Relaxed structures from a DFT study of a recoiling Si atom in SiC (P63mc); 4H polytype, on one of the polytype's inequivalent sites, bonded to 4 C, 192-atom cell at 0 K, 37° from pointing at a bonded neighbour, on a line that passes 0.2 Å from the Si atom 3.1 Å ahead

They can include metastable forms, forms that only their symmetry keeps from distorting, and reference structures, such as a clean host or a free molecule. Many lattices were held, and may come from another functional. Learned potentials proposed many of the starting structures, and made any amorphous part.

A supercell after a recoil (96 C and 96 Si atoms), relaxed in r2SCAN:
192
Lattice="-9.2314 0 10.075 9.2314 0 10.075 9.2314 10.6595 0" pbc="T T T"
C 0.063 0.169 1.874
C 1.607 2.834 1.886
C 3.152 5.492 1.881
C 6.225 5.485 1.878
C 7.76 8.159 1.864
Si 0.066 1.943 2.514
Si 3.142 1.93 2.512
Si 4.682 4.592 2.497
Si 6.235 7.263 2.515
Si 7.766 9.928 2.517
Si 10.828 9.935 2.5
C 9.256 7.236 4.323
C 0.056 1.93 4.412
C 3.136 1.917 4.404
C 1.603 4.589 4.417
C 4.658 4.583 4.374
C 7.742 4.588 4.393
C 3.144 7.262 4.407
C 6.208 7.254 4.4
C 4.682 9.933 4.417
C 7.751 9.91 4.42
C 10.808 9.941 4.377
Si -3.009 0.149 5.042
Si 0.058 0.143 5.029
Si 3.132 0.131 5.043
Si -1.475 2.825 5.028
Si 1.602 2.807 5.031
Si 4.669 2.814 5.012
Si 3.134 5.478 5.019
Si 6.189 5.469 4.982
Si 9.261 5.499 5.026
Si 7.754 8.114 5.029
Si 10.817 8.141 4.967
Si 4.68 8.152 5.028
C 11.597 8.579 6.639
C 6.122 5.447 6.834
C 10.401 7.916 6.788
C -3.011 0.143 6.935
C 0.072 0.116 6.931
C -6.084 0.168 6.926
C 6.243 0.169 6.932
C 3.208 0.266 6.943
C -1.475 2.812 6.919
C 1.596 2.804 6.92
C 4.678 2.842 6.898
C 7.745 2.815 6.913
C 9.198 5.447 6.95
C 0.059 5.478 6.919
C 3.11 5.476 6.902
C 1.624 8.156 6.925
C 4.659 8.151 6.913
C 7.666 8.093 6.953
Si -3.009 3.71 7.549
Si 0.064 3.7 7.547
Si 3.132 3.705 7.54
Si 6.199 3.702 7.511
Si 1.594 6.374 7.543
Si 4.631 6.369 7.511
Si -4.543 1.047 7.553
Si -1.467 1.032 7.555
Si 1.615 1.034 7.574
Si 4.73 1.112 7.56
Si 7.775 1.055 7.554
Si 9.259 3.707 7.573
Si 7.578 6.283 7.586
Si 10.738 6.282 7.584
Si 3.147 9.048 7.553
Si 6.188 9.012 7.574
Si 9.159 9.003 7.592
Si 12.76 9.241 7.709
C -4.521 1.021 9.448
C 7.78 1.081 9.448
C -3.005 3.709 9.444
C 0.068 3.7 9.439
C 3.144 3.71 9.435
C 6.213 3.706 9.406
C -1.463 6.38 9.441
C 1.604 6.376 9.435
C 4.654 6.383 9.406
C 10.891 6.408 9.445
C 0.094 9.056 9.445
C 3.165 9.052 9.445
C -1.459 1.033 9.452
C 1.626 1.049 9.465
C -7.624 1.088 9.452
C 4.711 1.072 9.456
C 9.258 3.836 9.469
C 13.935 6.391 9.46
C 6.301 8.944 9.469
C 9.357 9.066 9.455
C 12.472 9.093 9.522
C 15.498 9.064 9.455
Si 6.239 5.513 9.875
Si -2.973 0.109 10.081
Si -6.08 0.171 10.072
Si 0.085 0.17 10.088
Si 3.179 0.204 10.116
Si 6.25 0.183 10.081
Si 9.308 0.179 10.068
Si -4.537 2.81 10.067
Si -1.469 2.814 10.068
Si 1.61 2.829 10.072
Si 4.686 2.843 10.069
Si 7.76 2.866 10.071
Si 10.822 2.882 10.079
Si -2.995 5.488 10.069
Si 0.071 5.48 10.055
Si 3.136 5.484 10.054
Si 12.403 5.493 10.076
Si 4.705 8.142 10.07
Si -1.442 8.163 10.066
Si 1.624 8.156 10.066
Si 10.905 8.19 10.051
Si 13.978 8.162 10.114
Si 9.307 5.697 10.163
Si 7.943 8.054 10.167
C 6.281 5.53 11.849
C -4.547 2.814 11.949
C 0.069 5.474 11.93
C 3.153 5.487 11.935
C 1.609 8.149 11.949
C -3.003 0.147 11.965
C -6.084 0.156 11.955
C 0.08 0.167 11.972
C 3.162 0.186 11.987
C 6.233 0.17 11.966
C -1.471 2.816 11.955
C 1.613 2.832 11.962
C 4.696 2.84 11.954
C 7.762 2.843 11.958
C 9.332 5.51 12.019
C 4.693 8.149 11.955
C 7.795 8.175 12.024
C 10.864 8.169 11.952
C 13.938 8.159 11.981
Si 4.711 4.626 12.543
Si -3.01 1.927 12.584
Si 0.074 1.944 12.594
Si 6.23 1.948 12.593
Si 3.153 1.961 12.605
Si -1.469 4.594 12.578
Si 1.607 4.608 12.587
Si 7.774 4.622 12.575
Si 10.853 4.6 12.604
Si 0.051 7.249 12.552
Si 3.152 7.257 12.573
Si 6.243 7.276 12.58
Si 9.331 7.284 12.633
Si 12.392 7.269 12.591
Si 4.682 9.923 12.594
Si 7.772 9.946 12.613
Si 10.854 9.943 12.599
Si 13.929 9.942 12.603
C 3.147 7.239 14.45
C -3.017 1.927 14.479
C 0.068 1.941 14.488
C 6.22 1.931 14.488
C 3.142 1.952 14.496
C 1.59 4.61 14.492
C 4.692 4.612 14.457
C 7.753 4.607 14.476
C 6.227 7.268 14.481
C 9.318 7.272 14.51
C 4.678 9.922 14.493
C 7.766 9.94 14.503
C 10.843 9.936 14.492
Si -3.011 0.157 15.116
Si 0.074 0.167 15.117
Si 3.147 0.169 15.113
Si -1.479 2.82 15.1
Si 1.597 2.837 15.119
Si 4.688 2.834 15.102
Si 3.136 5.494 15.091
Si 6.221 5.497 15.104
Si 9.298 5.484 15.107
Si 4.671 8.151 15.118
Si 7.772 8.156 15.109
Si 10.851 8.159 15.119
C 0.084 0.17 17.004
C 1.593 2.844 17.012
C 4.68 2.833 16.994
C 3.119 5.521 16.996
C 6.217 5.487 16.995
C 4.843 8.153 17.017
C 7.823 8.153 16.996
Si 1.614 1.066 17.634
Si 3.142 3.727 17.627
Si 4.693 6.389 17.644
Si 7.765 6.375 17.624
Si 9.337 9.05 17.628
Si 6.33 9.052 17.637
C 3.154 3.719 19.521
